DFT results

When RbMo3Se3 in P63/m is calculated with r²SCAN, the volume per atom is 25 Å3/atom.
We ran r²SCAN on Co₁₂Si₁₈C in P31m, trigonal (spin polarization neglected) and found that its ΔE_f is -0.2 eV per atom.
When Mg2Ni4C in Fd-3m is calculated with r²SCAN, the volume per atom is 11 Å3/atom.
When a (211) slab of Al₄MgLa in F4̄3m, cubic is calculated with r²SCAN, the surface energy γ is 0.8 J/m^2.